Computed values

| Crystal | Symmetry | System | Theory | Result |
|---|---|---|---|---|
| WSeS | C2/m | sheet, 3 layers | HSE06@PBE | electron affinity 3.57 eV |
| SrIn₂Ag | #123 | - | PBE | near-Fermi-level density of states (DOS, window half-width ≈ 0.4 eV) 0.376 states/eV per atom |